Computed values

## clean Ru(0001), reaction Ru(C6H6)(chd) → C12H13Ru* + H* (by C-H scission; Ru(C6H6)(chd) = (benzene)(1,3-cyclohexadiene)ruthenium) at a full inhibitor layer of acetylacetone (enol) (bound by Hacac → C5H7O2* + ½ H2; 2.5 per nm²), A = 1.57 nm² per cell
rev-vdW-DF2//r²SCAN+rVV10 results
remark: not checked against measurements; the inhibitors move aside, over an unknown barrier
ΔEr for forming the adsorbed products from the non-interacting reactants: 0.30 eV

## elementary step CH3C(CH3)NH* + * → CH3C(CH3)N* + H* on Mo(111)
r²SCAN+rVV10//rev-vdW-DF2 results
remark: not checked against measurements
energy change of the surface reaction, each species adsorbed on its own: -0.42 eV